First-principles data

Compound  System  Functional  Remark  Attacked-Hf Bader charge [e]  Bader charge of the leaving oxygen [e]  Bader charge of the molecule's attacking hydrogen [e]  Partial charge (Bader) on the transferred H [e]
Hf2Si2O5N2 glass  reaction Hf-O + H2 → Hf-H + H-O of one molecule with one Hf-O bond, at one 2.17 Å bond picked as typical, with the attacked Hf bonded to 6 O and 1 N, and the leaving O to 1 Si and 2 Hf at angles of 98° and 121° to the bond, at the transition state  r2SCAN+rVV10  a learned potential made the glass; other bonds change too; the attacked bond doesn't fully break  2.53  -1.47  -0.53  0.55